Computed values

tetragonal Au3 Bi1 Pd12 (P4/mmm, tetragonal)
functional: r2SCAN meta-GGA
net μ_spin (SOC): 1.21 μB per formula unit

MgHf3N4 (Pm-3m)
functional: r2SCAN meta-GGA
compression modulus: 260 GPa

orthorhombic Bi1 Mn2 O8 Pt1 (Cmmm, orthorhombic)
functional: r2SCAN+U
formation enthalpy: -1.34 eV/atom

Hf4ZrCo5 (P4/mmm)
functional: r2SCAN meta-GGA
Hf spin moment magnitude (with SOC): 0.18 μB
Zr spin moment magnitude (with SOC): 0.19 μB
Co spin moment magnitude (with SOC): 1.45 μB
net μ_spin (SOC): 4.93 μB per formula unit

orthorhombic Ca1 Fe2 H1 O9 P2 (Pbam, orthorhombic)
functional: r2SCAN+U
compression modulus: 109 GPa

orthorhombic Cr1 In1 O4 (Cmcm, orthorhombic)
functional: r2SCAN+U
average Bader volume of In: 11.7 Å^3
average Bader volume of Cr: 7.8 Å^3
average Bader volume of O: 14.9 Å^3

orthorhombic Cs2 F5 Ti1 (Pmmm, orthorhombic)
functional: HSE06 hybrid DFT
calculated band gap: 3.27 eV

BaNp(PO4)2 (C2/c)
functional: r2SCAN+U
Np spin moment magnitude (with SOC): 2.54 μB

monoclinic Mg2 Na3 S6 Sb1 (C2/m, monoclinic)
functional: r2SCAN meta-GGA
modulus of rigidity: 33.9 GPa
Young's modulus E: 82.9 GPa
Poisson's coefficient ν: 0.22
crystallographic density Dx: 2.97 g/cm³
bulk modulus B: 49.2 GPa
AU: 0.17

hexagonal Dy1 In1 Ni1 (P-62m, hexagonal)
functional: r2SCAN meta-GGA
average interband contribution to Im(ε) in the 800–2500 nm range: 27

orthorhombic F6 Fe1 Ge1 Rb2 (Immm, orthorhombic)
functional: r2SCAN+U
electron density-of-states effective mass: 6.7 m_e
CB effective density of states at room temperature: 4.3e+20 cm⁻³
energy of the next same-spin conduction band above the lowest conduction band: 0.05 eV
effective hole mass for density of states calculations: 28 m_e
effective DOS Nv (T = 300 K): 3.7e+21 cm⁻³
E(VB) − E(VB−1) in the spin channel of the valence-band maximum: 0.71 eV

TmPt2Sn (P63/mmc)
functional: r2SCAN meta-GGA
ε″ (interband, 0.5 eV): 41
ε″ (interband, 0.75 eV): 19
ε″ (interband, 1 eV): 28
ε″ (interband, 1.25 eV): 33
ε″ (interband, 1.5 eV): 16
ε″ (interband, 2 eV): 12

Y4Rh2Pd (R-3m)
functional: r2SCAN meta-GGA
modulus of rigidity: 32.8 GPa
Young's modulus E: 87.5 GPa
Poisson's coefficient ν: 0.33
crystallographic density Dx: 6.92 g/cm³
bulk modulus B: 88.1 GPa
AU: 1.4

C7H3AgN2O2S (P21/c)
functional: r2SCAN+rVV10
electron density-of-states effective mass: 3.0 m_e
CB effective density of states at room temperature: 1.3e+20 cm⁻³
spacing of the two lowest CBs: 0.00 eV
hole eff. mass: 2.7 m_e
effective hole mass for density of states calculations: 5.6 m_e
effective DOS Nv (T = 300 K): 3.3e+20 cm⁻³

In3NpCl6 (P21/c)
functional: r2SCAN+U
average Bader volume of In: 32.1 Å^3
average Bader volume of Np: 21.1 Å^3
average Bader volume of Cl: 34.1 Å^3

Ti2Ta3Nb (P21/m)
functional: r2SCAN meta-GGA
average Bader volume of Ti: 12.2 Å^3
average Bader volume of Ta: 20.9 Å^3
average Bader volume of Nb: 19.8 Å^3

tetragonal As3 In1 Ir4 La2 (P-4m2, tetragonal)
functional: r2SCAN meta-GGA
elastic stiffness C11: 207 GPa
elastic stiffness C12: 120 GPa
elastic stiffness C13: 134 GPa
elastic stiffness C33: 191 GPa
elastic stiffness C44: 57.2 GPa
elastic stiffness C66: 82.5 GPa

PrNi2B2C (I4/mmm)
functional: r2SCAN meta-GGA
number of 2p electrons per carbon atom in filled states: 3.2
C 2p-band center vs. EF (occupied states): -4.78 eV

monoclinic C12H10Mn2N4O10 (P21/c, monoclinic)
functional: r2SCAN+rVV10
number of 2p electrons per nitrogen atom in filled states: 3.3
band center ε_2p − E_VBM of occupied N states: -5.47 eV
number of 1s electrons per hydrogen atom in filled states: 0.5
band center ε_1s − E_VBM of occupied H states: -7.65 eV

Ag2Au5Zn (I4/mmm)
functional: r2SCAN meta-GGA
formation enthalpy: -0.10 eV/atom

Sc3Hf4TiN8 (R-3m)
functional: r2SCAN meta-GGA
average volume per atom: 11.2 Å3/atom

monoclinic Ca1 Pd2 Si3 (C2/m, monoclinic)
functional: r2SCAN meta-GGA
intraband plasma frequency: 3.86 eV
vF,rms: 5.64 ×10⁵ m/s
λ × ρ0: 20.1 ×10⁻¹⁶ Ω m²
smallest intraband plasma frequency: 2.26 eV
ωp,max: 5.37 eV
ρλ along the most favorable axis: 11.1 ×10⁻¹⁶ Ω m²

tetragonal Ga3 Rh4 Si1 (I4/mmm, tetragonal)
functional: r2SCAN meta-GGA
average Rh Bader charge: -0.68 e
average Ga Bader charge: 0.65 e
average Si Bader charge: 0.75 e

LaMg2Cu2 (I4/mmm)
functional: r2SCAN meta-GGA
abs. cross section per particle volume (small sphere in water, 400–700 nm): 26 μm²/μm³
abs. cross section per particle volume (small sphere in water, 700–1350 nm): 4.8 μm²/μm³